TiBi2AlO6 (space group R3) by DFT (r2SCAN) → density of states within about 0.2 eV of the Fermi level 0.310 states/eV per atom
PtCuNi (space group F-43m) by DFT (PBE) → computed band gap 0.00 eV
Pd2Si (palladium silicide) (space group Fm-3m), biaxially strained by +1% in the (001) plane by DFT (PBEsol) (remark: without LO-TO splitting) → top optical phonon 327 cm⁻¹
NbMnPb (space group P-62m) by vdW-DF-cx → net moment 0.94 μB per atom
Hf7V (space group P-6m2), biaxially strained by -2% in the (0001) plane by DFT (PBEsol) (remark: doubtful) → lattice constant a 3.080 Å, lattice constant c 19.76 Å, density 13.30 g/cm³, mean distance to the nearest neighbour 2.981 Å, shortest distance from V to its first shell of neighbours 2.817 Å, longest distance from V to its first shell of neighbours 3.080 Å
GeSi7 (space group R3), biaxially strained by -4.5% in the (0001) plane by PET-OMat-S (machine-learned potential) → volume 17.7 Å³ per atom
Cd4Zn4STe7 (space group Cm), +2% biaxial strain in (100), no Poisson relaxation by Stillinger-Weber (force field) → energy relative to the unstrained cell 8.740 meV/atom, mean in-plane stress, positive in tension 2.277 GPa
CdPbSSe (space group R3m), +1.6% biaxial strain in (0001), no Poisson relaxation by DFT (PBEsol) → mean distance to the nearest neighbour 2.841 Å, shortest distance from Se to its first shell of neighbours 2.863 Å, longest distance from Se to its first shell of neighbours 3.031 Å
AlMoN2 (space group P-3m1) by rSCAN → computed band gap 0.00 eV
InGaS2 (space group P6_3mc), using the InGaSe2 cell parameters by PBE+D3(BJ) (remark: without LO-TO splitting) → top optical phonon 290 cm⁻¹
NbWMoSi6 (space group Fmm2), -0.8% biaxial strain in the (001) plane by DFT (LDA) → density of states within about 0.2 eV of the Fermi level 0.279 states/eV per atom
Na2BaNCl (space group P4/mmm) by PET-OMat-S (machine-learned potential) → energy of formation -0.78 eV per atom
HgZnSe2 (space group R3m), +0.8% biaxial strain in the (11-20) plane by Stillinger-Weber (force field) → volume 25.5 Å³ per atom
InAlN2 (space group P3m1) by DFT (LDA) → bulk modulus 172 GPa
W3MoO12 (space group I4mm), [110] axis strained uniaxially by +2% by DFT (LDA) → volume 13.7 Å³ per atom
RbAuC2N2 (space group R-3) by DFT (PBE) → computed band gap 3.37 eV